Calculated properties

| formula | symmetry | system | method | remark | result |
|---|---|---|---|---|---|
| corundum-type indium sulfide | - | Co-for-In substitution (CoIn), 1 out of 12 | DFT-HSE06 | doubtful: it includes the strain energy of another functional's geometry | ΔE_sub 1.29 eV |
| CaIrP | P213 | Co-for-Ir substitution (CoIr), 1 out of 8 | DFT (LDA) | - | ΔE_sub 0.37 eV |
| Rb3K2AgSb2(10-10) surface | R-3m | d_slab = 8.7 Å | AM05 | doubtful: it includes the strain energy of another functional's geometry | E_surf 0.42 J/m2 |
| MgAg2TeSe4 | Imma | (110) surface, 8.3 Å film | DFT-r2SCAN | doubtful: it includes the strain energy of another functional's geometry | E_surf 0.29 J/m2 |
| NbW2Mo(010) surface | Immm | d_slab = 9.0 Å | HISS | - | calculated band gap 0.00 eV |
| TaSn3S8 | C2/m | - | rVV10 | - | formation energy from the elements -0.64 eV atom⁻¹ |
| La4AlSn3 | Pmm2 | neutral La monovacancy (VLa) (next to 1 Al and 6 Sn), supercell size: 32 atoms, reference: pure elements | DFT (LDA) | doubtful: it includes the strain energy of another functional's geometry | E_f 2.98 eV |
| InSb2Se(010) surface | P-1 | d_slab = 20.9 Å | DFT-r2SCAN | - | E_surf 0.05 J/m2 |
| Co3NiCu3 | R3m | Mn substituting for Co (site 3 of 3), 8.33% Mn | DFT-PBEsol | - | N(E) within ~0.4 eV of EF 0.938 states/eV per atom; spin polarisation of the electronic states near the Fermi level -53.26 %; total magnetic moment per cell 21.54 μB; max. atomic spin moment ms 2.836 μB |
| PbSn5Se6(010) surface | C2/m | d_slab = 12.7 Å | HSEsol+SOC | - | calculated minimum direct band gap 0.919 eV |
| K2TlVSe4(001) surface | I-42m | d_slab = 7.6 Å | HSE12 | - | CBM depth below vacuum 3.41 eV |
| ordered Sn0.25Ge0.75O2 | C2 | B-for-Ge substitution (BGe) (site 2 of 2), 1 out of 6 | HISS | - | calculated E_LUMO − E_HOMO 3.096 eV; total magnetic moment per cell 1 μB; max. atomic spin moment ms 0.397 μB |
| In3Ga5Se6S2 | Pm | Al-for-Ga substitution (AlGa) (site 4 of 5), 1 out of 10 | HSE06+D3(BJ) | - | calculated widest DOS gap near the Fermi level EF 1.640 eV; calculated E_LUMO − E_HOMO 1.640 eV |
| Ca2RhNiGe2 | P-4m2 | neutral Ni vacancy, 24-atom cell | TASK | - | N(E) within ~0.4 eV of EF 0.624 states/eV per atom |
| SrGaBi(110) surface | Pnma | d_slab = 8.4 Å | DFT-HSE06 | doubtful: it includes the strain energy of another functional's geometry | E_surf 0.51 J/m2 |
| Cs2H4AsPO8 | C2 | - | vdW-DF2 | doubtful: it includes the strain energy of another functional's geometry | CsH2PO4–CsH2AsO4 mixing energy (Fdd2 endmembers as reference) 1.577 meV atom⁻¹ |
| Co2Ni | I41/amd | - | MEAM (force field) | - | C44 113.3 GPa; ν_VRH 0.300; longitudinal wave speed cL in a polycrystal 6.139 km/s; isotropic aggregate VS 3.281 km/s; θD^el 490.6 K |
| ZnFePO5 | P-1 | neutral O vacancy (site 4 of 5), 32-atom cell, from the pure elements | DFT-HSE06 | doubtful: it includes the strain energy of another functional's geometry | E_f 4.47 eV |
| NbVB | I4/mmm | - | PET-OMat-S (machine-learned potential) | - | V/N 12.2 A^3/atom |
| Ca2Hf3O8(110) surface | C2/m | d_slab = 10.9 Å | N12 | - | calculated minimum direct band gap 3.893 eV |
| CuAl2-type Ta2Ni | - | In-for-Ni substitution (InNi), 1 out of 8 | DFT-r2SCAN | - | N(E) within ~0.4 eV of EF 0.833 states/eV per atom |
| IrCo5Ni | Cm | - | SOGGA | - | N(E) within ~0.4 eV of EF 1.239 states/eV per atom; spin polarisation of the electronic states near the Fermi level -48.43 %; max. atomic spin moment ms 1.683 μB |
| PbCdSn2Se4 | Pmmm | neutral Sn monovacancy (VSn), supercell size: 32 atoms, reference: pure elements | r2SCAN+rVV10 | doubtful | E_f 0.67 eV |
| Ti4Co3 | R-3 | - | DFT-r2SCAN | - | N(E) within ~0.4 eV of EF 0.793 states/eV per atom; spin polarisation of the electronic states near the Fermi level 36.71 %; max. atomic spin moment ms 1.330 μB |
| YCuOSe(100) surface | P4/nmm | d_slab = 5.8 Å | WC | doubtful: it includes the strain energy of another functional's geometry | E_surf 1.16 J/m2 |
| MnAu8Cu2 | C2/m | - | PET-OMat-S (machine-learned potential) | - | bulk modulus K 132 GPa |
| Y2ZnSb4 | P-4m2 | Sn-for-Sb substitution (SnSb) (site 3 of 3), 1 out of 16 | DFT-HSE06 | - | N(E) within ~0.4 eV of EF 0.281 states/eV per atom |
| UCuPO | P4/nmm | (100) surface, 5.6 Å film | rVV10 | - | N(E) within ~0.2 eV of EF 0.688 states/eV per atom; spin polarisation of the electronic states near the Fermi level 68.49 %; max. atomic spin moment ms 1.804 μB |
| K2YBiS4 | P2/m | - | DD-r2SCANH | - | calculated widest DOS gap near the Fermi level EF 3.417 eV; calculated E_LUMO − E_HOMO 3.417 eV |
| Ag2SnSe3(010) surface | Imm2 | d_slab = 6.3 Å | DFT-r2SCAN | - | E_surf 0.22 J/m2 |
| Ti2Te(110) surface | I4/mmm | d_slab = 12.3 Å | HISS | - | N(E) within ~0.2 eV of EF 0.484 states/eV per atom |
| Ca2RuZn6 | P-3m1 | (0001) surface, 5.8 Å film | DFT-PBEsol | - | WF 3.94 eV |